Simulation summary

| crystal | system | theory | remark | result |
|---|---|---|---|---|
| indium gallium oxide (amorphous, 1 In per 5 Ga) | Ga atom (bonded to 5 O; 2.36 Å from the defect) at interstitial H (charge +1; as a hydroxyl; nearest metals Ga at 2.4 Å, Ga at 2.5 Å, In at 2.5 Å, Ga at 2.8 Å and Ga at 2.9 Å) | r2SCAN | such values missed their lab check; a learned potential made the glass | ⁷¹Ga quadrupolar coupling constant C_Q 22.8 MHz; EFG asymmetry parameter η 0.32 |
| oxygen vacancy near the interface between nitrided SiO₂ and the polar faces of 4H-SiC | 5.4 Å into the amorphous SiO2 from interface 2, the C face, (000-1), of 4H-SiC against nitrided SiO2, at a site bonded to 2 Si, Fermi level at the VBM of 4H-SiC, against O2 molecules | HISS | one site in one model; not checked against measurements | defect formation energy in charge state 0 6.32 eV |
| gas-phase dissociation Mo(MeCp)(CO)2 → Mo(CO)2 + MeCp | - | r2SCAN-D4//ωB97X-D3(BJ) | not checked against measurements; a ground state's spin is unsure | BDE(0 K) 4.16 eV |
| Cu substituting for one Mo atom at a depth of 2.5 Å in Mo(111) | - | rev-vdW-DF2 | this method missed its lab check on pure metals | substitution energy of Cu for Mo relative to bulk Cu and bulk Mo 1.34 eV |